Simulation summary

Experimentally, Si0.5Ge0.5 (alloy, amorphous) has an optical gap of 1.43 eV (film, hydrogenated a-Si,Ge:H, about 50 at.% Ge, magnetron sputtered, Tauc plot). When SiGe (space group P21/m) (+1.2% biaxial strain in the (001) plane) is calculated with B3LYP, the calculated bandgap energy is 1.61 eV.